Formula; Case; Functional; Remark; Result
bare Cu(111); "reaction [C6H6N]* + HfCpCl3 → Cl* + [C6H6N]Hf(C5H5)Cl2 (HfCpCl3 = trichloro(cyclopentadienyl)hafnium) at a full inhibitor layer of aniline (bound by aniline → C6H6N* + ½ H2; 5.4 per nm²), less one molecule per cell,, 1.48 nm² cell"; optB88-vdW//r2SCAN+rVV10; not checked against measurements; ΔE, separated reactants → separated products 0.07 eV
OH-terminated amorphous TiO2 (4.1 OH nm⁻²); "reaction O-[C4H12NSi]* + HfCl4 → O-HfCl3* + [C4H12NSi]Cl* at a full inhibitor layer of bis(dimethylamino)dimethylsilane (bound by SiMe2(NMe2)2 + H* → SiC4H12N* + C2H7N; 2.0 per nm²), less one molecule per cell,, cell footprint 1.46 nm²"; HSE06-D3(BJ)//r2SCAN+rVV10; "not checked against measurements; one patch of a glass that a learned potential made"; reaction energy with the products still adsorbed, referenced to the separated reactants -0.97 eV
SiCH3* + H* → CH4* + Si* on NiSi2 (111), Si-terminated surface; -; RPBE//rev-vdW-DF2; not checked against measurements; ΔE_rxn (species adsorbed separately) -0.20 eV
AlN(0001) with 3/4 ML NH2 and 1/4 ML NH3 on the top-layer Al atoms; "reaction N-H* + Ru(tmm)(CO)3 → N-Ru(CO)3(tmm·H)* (with one of the surface's NH2 pulled off it and onto the Ru in the product's settled form, so that the unit has no bond to the surface; Ru(tmm)(CO)3 = tricarbonyl(trimethylenemethane)ruthenium), cell footprint 1.00 nm²"; HSE06-D3(BJ)//r2SCAN+rVV10; "not checked against measurements; a product has no bond to the surface, and might desorb; other bonds change too; the polar slab has an unscreened field"; adsorbed-product state energy with respect to the isolated reactants (with annealing of the surface) 1.57 eV
MoO(NH2)Cl* dissociation to MoO(NH2)* and Cl* on the Mo/N termination of β-Mo2N(001); -; optB88-vdW//rev-vdW-DF2; this method puts whole depositions too far uphill; ΔE_rxn (species adsorbed separately) -0.25 eV
conversion of the ring substituent C(CH2)(CH3) to C(CH)(CH3) in adsorbed cyclo[C(C(CH2)(CH3))CHCHC(CH3)(O)CHCH], with release of H* onto Ru(10-11); -; rev-vdW-DF2; not checked against measurements; ΔE_rxn (species adsorbed separately) -0.11 eV
the reaction NH2* → NH* + H* on Al-terminated Al3Ti(110); -; rev-vdW-DF2; not checked against measurements; ΔE_rxn (species adsorbed separately) -0.17 eV
NH2* decomposition into NH* and H* on molybdenum (110) precovered with 12.5 NH nm⁻²; 1.12 nm² of surface per periodic cell; RPBE//rev-vdW-DF2; "not checked against measurements; the layer rearranges into a higher form than its reference, and a lower one may exist"; ΔE_rxn (species adsorbed separately) -0.19 eV
the reaction HCOOH* → CHOH* + O* on Ni(111); -; rev-vdW-DF2; not checked against measurements; ΔE_rxn (species adsorbed separately) 0.06 eV
Ta(CH3)3Cl2* → Ta(CH2)(CH3)2Cl2* + H* on the N-terminated ε-TaN(10-11) surface; -; optB88-vdW//rev-vdW-DF2; this method puts whole depositions too far uphill; ΔE_rxn (species adsorbed separately) -1.21 eV
the reaction Al(N(CH3)2)2* + TiCpCl3* → Al(N(CH3)2)2Cl* + TiCpCl2* on Al-terminated γ-TiAl(110); -; RPBE//rev-vdW-DF2; "this method puts whole depositions too far uphill; may include the slab's own magnetism"; ΔE_rxn (species adsorbed separately) -0.56 eV
amorphous CaMgSi2O6 network; reaction Si-O + H2O → Si-OH + H-O of one molecule with one Si-O bond, single typical site, bond length 1.59 Å, target Si coordination: 4 O, leaving O coordination: 1 Si and 2 Ca, angles to the bond at O: 129°, 130°; r2SCAN+rVV10; "this method missed its lab check on reaction energies; a learned potential made the glass; other bonds change too; the search is unsure in glasses with a metal; the attacked bond doesn't fully break"; overall reaction energy from the free gas molecule and guest-free glass to the product (negative if downhill) 0.32 eV
SiH2CH2CHCH2* -> SiHCH2CHCH2* + H* on δ-Ni2Si(100) with Ni termination, in the b < a < c setting; -; RPBE//rev-vdW-DF2; not checked against measurements; ΔE_rxn (species adsorbed separately) 0.38 eV
α-cristobalite SiO2(101) with 4.9 Si-H per nm²; reaction Si-H* + MoOCl4 → Si-Cl* + MoHOCl3, 1.63 nm² cell; ωB97M-V//r2SCAN+rVV10; not checked against measurements; "reaction energy with the products still adsorbed, referenced to the separated reactants -1.01 eV; ΔE, separated reactants → separated products -0.63 eV; energy of desorption of the volatile product 0.38 eV"
α-AlF3(01-12) with a single AlF3 ad-unit; ligand transfer F* + SiBr4 → Br* + SiFBr3, which hands Br to the added Al atom (originally bonded to 5 F), simulation cell with a 1.92 nm² cross-section parallel to the surface; r2SCAN+rVV10; "not checked against measurements; the product has a lower form"; "E_rxn, isolated reactants to isolated products 0.23 eV; E_des(product) 0.69 eV"
loss of a C atom from CHC* to the Al/Rh-terminated RhAl(110) surface, leaving CH* + C*; -; rev-vdW-DF2; not checked against measurements; ΔE_rxn (species adsorbed separately) 1.53 eV